## amorphous In-Ga-O with In:Ga = 1:5, Ga atom (bonded to 5 O; 3.46 Å from the defect) at an O vacancy (charge 0; the missing O was bonded to 3 Ga; nearest metals Ga at 1.7 Å, Ga at 2.2 Å, Ga at 2.2 Å, Ga at 3.4 Å and Ga at 3.5 Å)
r2SCAN meta-GGA results
remark: not checked against measurements; a learned potential made the glass; includes a lasting rearrangement of the glass; with the core hole its sign may differ
initial-state Ga 1s core-level shift (CLS) from the mean Ga binding energy in the defect-free film: 0.04 eV
Ga 1s binding energy shift without final-state effects, relative to the same atom in the absence of the defect: 0.12 eV